Calculated properties

| crystal | space group | case | method | remark | result |
|---|---|---|---|---|---|
| m-phase Hf0.5Zr0.5O2 (P21/c) containing aluminum at 6.25% and tantalum at 6.25% of all cations | - | epitaxially strained to the (001) plane of the polar phase at -2% biaxial strain, in its own lowest-energy orientation, single Hf14Zr14Al2Ta2O64 SQS | r²SCAN+rVV10 | not checked against measurements | shortest pseudocubic lattice parameter 4.898 Å; intermediate edge length of the pseudocubic cell 5.147 Å; longest edge of the pseudocubic cell 5.324 Å |
| amorphous Al2O3 with 7.2 OH per 100 Å² of surface | - | reaction O-H* + Mo(NMe2)4 → O-Mo(NMe2)3* + HNMe2 (Mo(NMe2)4 = tetrakis(dimethylamido)molybdenum) at a full inhibitor layer of bis(dimethylamino)dimethylsilane (bound by SiMe2(NMe2)2 + H* → SiC4H12N* + C2H7N; 1.8 per nm²), less one molecule per cell,, A = 1.11 nm², P = 10 Pa | transition-state theory on rev-vdW-DF2//r²SCAN+rVV10 | not checked against measurements; an unconfirmed saddle; its electronic state is in doubt; one patch of a glass that a learned potential made; the slab has a lower form; with estimated vibrations | log10 of the net rate per site in s⁻¹ at 150 °C, ignoring competing reactions -0.2; log10 of the net rate per site in s⁻¹ at 250 °C, ignoring competing reactions -1.3; log10 of the net rate per site in s⁻¹ at 350 °C, ignoring competing reactions -2.1 |
| gaseous SiH2FI⁻ | - | doublet, anion of: fluoroiodosilane | ωB97X-D3(BJ) | - | distance from the silicon centre to a ligand hydrogen atom 1.497 Å; Si-F internuclear distance 1.684 Å; Si-I internuclear distance 2.841 Å; F–Si–H valence angle 100 degrees; F–Si–I valence angle 162 degrees; H–Si–H valence angle 108 degrees |
| VN | P-6m2 | copper diffusing by the vacancy mechanism, on the N sublattice, in a pair with one N vacancy | r²SCAN | not checked against measurements; an upper bound; activation energies built on it missed their lab check | migration barrier within the (001) plane 2.94 eV; upper bound on the migration barrier for three-dimensional diffusion 4.28 eV; peak energy of the highest impurity–vacancy exchange step, measured from the most strongly bound impurity–vacancy pair 0.10 eV |
| monoclinic ZrO2 | - | tellurium substituting for oxygen (Te_O), 3-coordinate O site, mean O–Zr bond length 2.09 Å, spin-only moments 0 μB (charge 0) and 1 μB (charge -1) | r²SCAN | the host also self-traps holes; such energies were too low in their lab check | vertical transition energy for radiative hole capture, initial charge state -1 3.42 eV |
| α-cristobalite SiO2(101) with 4.9 F per nm² | - | ligand transfer F* + Hacac → acac* + HF, which hands acac to a top Si atom (originally bonded to 3 O and 1 F), 1.63 nm² cell | transition-state theory on RPBE//r²SCAN+rVV10 | r2SCAN+rVV10 missed its lab check on barriers; the products lie above the transition state | log10 r (r in s⁻¹ per free site) from the gas phase at 1 Torr, 150 °C -19.3; log10 r (r in s⁻¹ per free site) from the gas phase at 1 Torr, 250 °C -15.7; log10 r (r in s⁻¹ per free site) from the gas phase at 1 Torr, 350 °C -13.2 |
| CoSi | P213 | free-standing 0.66 nm thick (100) film, 12 atomic layers, both faces Co/Si-terminated and cut 1.32 Å above the next Co/Si layer, 300 K, current along the less conductive in-plane <100> axis | PBEsol on rescaled r²SCAN geometries | not checked against measurements; functionals differ widely on its moments | ballistic electrical conductance per unit transverse length 3.25 G₀/nm; area-normalized ballistic conductance 0.383 ×10¹⁵ S/m²; ballistic conductance per area normalized to the bulk value 5.06; conductivity relative to bulk at the same constant relaxation time 4.58; majority-spin fraction of the ballistic conductance 57 % |
| AlN | P63mc | substitutional Sb solute on the Al site at the (0001) growth fault (I1), charge state 0 | r²SCAN | - | Bader charge on Sb at the site closest to the fault plane 1.49 e; dNN(Sb), site closest to fault plane 2.087 Å; Bader charge of Sb far from the fault 1.51 e; Sb nearest-neighbour distance far from the fault plane 2.094 Å; defect relaxation volume away from the fault, in the bulk-like region 12.4 Å3 |